Calculated properties

| formula | symmetry | method | isotropic shear modulus [GPa] | Young's modulus of a randomly oriented polycrystal [GPa] | orientation-averaged Poisson's ratio | elastic stiffness c11 [GPa] | elastic stiffness c12 [GPa] | elastic stiffness c13 [GPa] |
|---|---|---|---|---|---|---|---|---|
| alunite (KAl3S2O14H6) | - | HSEsol | 53.3 | 126 | 0.177 | 195 | 48.9 | 24.9 |
| Zn2Ca | Imma, orthorhombic | rev-vdW-DF2 | 24.1 | 61.7 | 0.280 | 105 | 15.8 | 35.8 |